Computed values

According to PBEsol ΔSCF on r²SCAN+rVV10 geometries, a surface Cu atom (bonded to H and 9 Cu; 0.1 Å above the adsorbate-free surface's top heavy atom; one of 3 alike) beside the adsorbed product of the step H2O → OH* + H* (H2O dissociates at a bond to H) on pristine copper (111) substrate (1.14 nm⁻² coverage) (remark: the product may have lower forms) has a core-level Cu 2p3/2 binding energy (from the Fermi level, calibrated to one measured line) of 932.71 eV and a core-level Cu 2p3/2 binding-energy shift (relative to the substrate's own line) of -0.10 eV.